DFT results

Task: estimate the HSE result for Si on Ti's site in rhombohedral BaTiO3 (R3m) (remark: this charge state isn't settled).
Answer: d_min(Si–O), q = +2 1.66 angstrom, off-center displacement of Si (charge state +2) 0.38 angstrom, d_min(Si–O), q = 0 1.64 angstrom and off-center displacement of Si (charge state 0) 0.72 angstrom